At the transition-state theory on ωB97M-V//r2SCAN+rVV10 level, tetrakis(ethylmethylamido)hafnium adsorbed on hydroxylated m-HfO$_{2}$($\bar{1}$11) (2.3 terminal OH/nm², 2.3 bridging OH/nm²) (1.31 nm² supercell, gas pressure 10 Pa) (remark: not checked against measurements) shows a log10 of the equilibrium fractional coverage of the molecular (non-dissociated) precursor state at 250 °C, ignoring its reactions of 0.0.
According to r2SCAN+rVV10, the reaction Ru(tmm)(CO)3 → Ru(tmm)(CO)2* + CO* (Ru(tmm)(CO)3 = tricarbonyl(trimethylenemethane)ruthenium) at a full inhibitor layer of 1-hexene (bound by BuCHCH2 → C6H11* + ½ H2; 2.7 per nm²), less one molecule per cell, on clean (111) facet of Cu (cell footprint 1.48 nm²) (remark: not checked against measurements; the inhibitors move aside, over an unknown barrier) has a reaction energy to the adsorbed products, relative to the separated reactants of -1.63 eV.
According to transition-state theory on optB88-vdW//r2SCAN+rVV10, the reaction HfCp2Me2 → C12H15Hf* + H* (by C-H scission; HfCp2Me2 = bis(cyclopentadienyl)dimethylhafnium) at a full inhibitor layer of acetic acid (bound by AcOH → C2H3O2* + ½ H2; 7.6 per nm²), less one molecule per cell, on clean (0001) facet of Ru (1.57 nm² supercell, gas pressure 10 Pa) (remark: not checked against measurements; a higher saddle may lie on the way; from a constrained structure, not a true saddle; the inhibitors move aside, over an unknown barrier; with estimated vibrations) has a log10 of the first-order rate constant for reaction of the adsorbed species, in s⁻¹, at 250 °C of -17.1.
According to RPBE//r2SCAN+rVV10, dicobalt hexacarbonyl tert-butylacetylene adsorbed on clean (0001) facet of Co (cell footprint 1.47 nm²) (remark: not checked against measurements) has an adsorption energy for molecular (undissociated) adsorption, negative if favorable of -0.64 eV.
According to r2SCAN+rVV10, methoxo(methyl)bis(methylcyclopentadienyl)hafnium adsorbed on bare C54-TiSi2(001) (1.57 nm² cell) (remark: not checked against measurements; a lower, reacted state exists; the slab has a lower form) has an adsorption energy for molecular (undissociated) adsorption, negative if favorable of -1.81 eV.
According to transition-state theory on HSE06-D3(BJ)//r2SCAN+rVV10, H2 adsorbed on Si(100)-(2×1), with one H on each dimer atom, carrying the product of Mo(C6H6)2 → Mo(C6H6)* + C6H6 (cell footprint 1.18 nm²) (remark: not checked against measurements; a bond of the adsorbed molecule is much longer than in the gas; the precursor's own reaction is doubtful) has an activation energy of non-dissociative desorption at 250 °C (Arrhenius) of 0.76 eV, a log10(k$_{des}$/s⁻¹) for molecular desorption at 150 °C of 6.5, a log10(k$_{des}$/s⁻¹) for molecular desorption at 250 °C of 8.3, a log10(k$_{des}$/s⁻¹) for molecular desorption at 350 °C of 9.4 and a log10(k$_{des}$/s⁻¹) for molecular desorption at 450 °C of 10.3.
According to transition-state theory on optB88-vdW//r2SCAN+rVV10, the reaction [C4H9S]* + AlMe2(OiPr) → Me* + [C4H9S]AlMe(OiPr) (AlMe2(OiPr) = isopropoxodimethylaluminium) at a full inhibitor layer of butanethiol (bound by BuSH → C4H9S* + ½ H2; 6.1 per nm²), less one molecule per cell, on clean (110) facet of W (1.48 nm² supercell, gas pressure 10 Pa) (remark: not checked against measurements; from a constrained structure, not a true saddle; the reference layer relaxed to a lower form; with estimated vibrations) has a log10 of the first-order rate constant for reaction of the adsorbed species, in s⁻¹, at 250 °C of 1.2.
At the rev-vdW-DF2//r2SCAN+rVV10 level, the reaction Mo(CO)6 → Mo(CO)5* + CO* at a full inhibitor layer of 1,3-dimethylimidazol-2-ylidene (bound by IMe → C5H7N2* + ½ H2; 3.4 per nm²) on clean TiN(100) surface (cell footprint 1.78 nm²) (remark: not checked against measurements; a product has no bond to the surface, and might desorb; its electronic state is in doubt) shows a reaction energy to the adsorbed products, relative to the separated reactants of -0.54 eV.
At the transition-state theory on optB88-vdW//r2SCAN+rVV10 level, the reaction Ru(PhEt)(Et-chd) → Ru(PhEt)* + Et-chd (Ru(PhEt)(Et-chd) = (1-ethyl-1,4-cyclohexadiene)(ethylbenzene)ruthenium) on amorphous WO$_{3}$, OH coverage 4.1 nm⁻² (native WOx model) (1.46 nm² supercell, gas pressure 10 Pa) (remark: r2SCAN+rVV10 missed its lab check on sticking probabilities; a lower path may exist; an upper limit; from a constrained structure, not a true saddle; one patch of a glass that a learned potential made; with estimated vibrations) shows a log10 of the fraction of impinging molecules that react at 250 °C of -2.0.
At the r2SCAN+rVV10 level, the reaction Ru(dmbd)(CO)3 → C9H9O3Ru* + H* (by C-H scission; Ru(dmbd)(CO)3 = tricarbonyl(2,3-dimethylbutadiene)ruthenium) on clean NiAl(110) surface (cell footprint 0.92 nm²) (remark: other bonds change too) shows a transition-state Bader charge of the reacting Al atom of 1.99 e, a transition-state Bader charge of the reacting C atom of -0.70 e and a transition-state Bader charge of the reacting H atom of -0.16 e.
At the transition-state theory on r2SCAN+rVV10 level, the reaction [C12H28NSi]* + MoO2Cl2 → Cl* + [C12H28NSi]MoO2Cl* at a full inhibitor layer of (dimethylamino)dimethyl(octyl)silane (bound by SiMe2(nOct)(NMe2) → SiC12H28N* + ½ H2; 2.6 per nm²) on clean (110) facet of Mo (1.54 nm² supercell, gas pressure 10 Pa) (remark: not checked against measurements; from a constrained structure, not a true saddle; the adsorbed precursor is ionized, so this holds only at about one per cell; the top may be a constrained point on the way into the layer; with estimated vibrations) shows a log10(A / s⁻¹) for the reaction from the adsorbed state at 400 °C of 11.5 and a log10 of the first-order rate constant for reaction of the adsorbed species, in s⁻¹, at 400 °C of -0.4.
According to transition-state theory on rev-vdW-DF2//r2SCAN+rVV10, the reaction [C6H5O]* + MoCl5 → Cl* + [C6H5O]MoCl4 at a full inhibitor layer of phenol (bound by phenol + OH* → C6H5O* + H2O; 4.1 per nm²), less one molecule per cell, on amorphous SiO$_{2}$ with 4.1 OH per 100 Å² of surface (1.45 nm² supercell, gas pressure 10 Pa) (remark: not checked against measurements; an unconfirmed saddle; one patch of a glass that a learned potential made; the slab has a lower form; with estimated vibrations) has an Arrhenius activation energy of the surface reaction starting from the adsorbed state at 400 °C of 1.52 eV, a log10 of the first-order rate constant for reaction of the adsorbed species, in s⁻¹, at 400 °C of -0.1, a log10 of the reverse rate constant in s⁻¹ at 400 °C of 2.2 and a log10 of the fraction of impinging molecules that react at 400 °C of -13.1.
According to optB88-vdW//r2SCAN+rVV10, the reaction Mo(NMe2)3* + H2 → MoH(NMe2)2* + HNMe2 on wurtzite CoO(0001) with 5.7 bridging OH per nm² (a model of cobalt's native oxide), carrying the product of O-H* + Mo(NMe2)4 → O-Mo(NMe2)3* + HNMe2 (1.40 nm² cell) (remark: not checked against measurements; a higher saddle may lie on the way; the precursor's own reaction is doubtful; the reference surface relaxed to a lower form; this method nearly closes the oxide's gap) has an E$_{TS}$ − E$_{IS}$, with the adsorbed state as initial state (IS) of 0.64 eV and a transition-state energy relative to the separated reactants of 0.53 eV.
At the transition-state theory on optB88-vdW//r2SCAN+rVV10 level, the reaction Hf(NMe2)4 → Hf(NMe2)3* + NMe2* (Hf(NMe2)4 = tetrakis(dimethylamido)hafnium) at a full inhibitor layer of butanal (bound by butanal → C4H7O* + ½ H2; 5.4 per nm²) on clean (111) facet of Pt (1.67 nm² supercell, gas pressure 10 Pa) (remark: not checked against measurements; from a constrained structure, not a true saddle; the reference layer relaxed to a lower form; with estimated vibrations) shows a log10 of the first-order rate constant for reaction of the adsorbed species, in s⁻¹, at 250 °C of -31.4.